First-principles data

Formula & Symmetry & Method & Volume [Å³/atom] \\
\hline
Ga$_2$Al$_4$Pd$_3$Ru$_3$ & C2/m, No. 12 & PET-OMAD-S (machine-learned potential) & 13.6 \\
Rh$_2$Mg$_2$Sr & P4/mbm, No. 127 & DFT (PBEsol) & 18.5 \\
MnMoNb$_6$ & Cmmm, No. 65 & DFT (r2SCAN) & 16.7 \\
Ru$_6$Pd & C2/m, No. 12 & MACE-MPA-0 (machine-learned potential) & 14.2 \\
V2WSi3Ge3 & C2 & hybrid DFT (HSE06) & 13.6 \\
In$_3$RhIr$_2$Zr$_3$ & P$\bar{6}$2m, No. 189 & PET-MAD-S 1.6 (machine-learned potential) & 18.8 \\
PdRhIr$_5$Cr & P4/mmm, No. 123 & DFT (r2SCAN) & 14.1 \\
monoclinic Be$_{2}$HgZnS$_{4}$ & Cm & MACE-MPA-0 (machine-learned potential) & 18.7 \\